Simulation summary

Compound  Space group  Functional  Result
tetragonal Sc2Co5SiB2  No. 127  r2SCAN  saturation magnetization 0.12 T; spin polarization at the Fermi level 52 %
monoclinic Au3Sn2Bi2  No. 12  r2SCAN+rVV10  average QTAIM atomic volume of Au 24.6 Å^3; average QTAIM atomic volume of Sn 23.1 Å^3; average QTAIM atomic volume of Bi 29.2 Å^3